| compound | space group | functional | remark | highest phonon wavenumber at q = 0 (without LO–TO splitting) [cm⁻¹] |
|---|---|---|---|---|
| tetragonal Al₂PbS₄ | No. 97 | vdW-DF2 | without LO-TO splitting | 476 |
| LaAu2SbAs | P4/nmm | PBEsol | without LO-TO splitting | 191 |
| tetragonal BaCu₂GeS₄ | No. 121 | MACE-MPA-0 (machine-learned potential) | without LO-TO splitting | 355 |
| C8H10P2 | P21/c | r2SCAN+D3(BJ) | without LO-TO splitting | 3082 |
| ZnPbSeTe | P3m1 | SevenNet-l3i5 (machine-learned potential) | without LO-TO splitting | 180 |
| orthorhombic GeO₄Si | No. 65 | PBEsol | without LO-TO splitting | 872 |
| CoNiAl2 | P4/mmm | EAM (force field) | without LO-TO splitting | 292 |
| tetragonal Ca₄O₁₀Zr₃ | No. 139 | rigid-ion Morse (force field) | without LO-TO splitting | 940 |